[r2SCAN] La3AgAl3 (C2/m): bulk modulus B0 = 38 GPa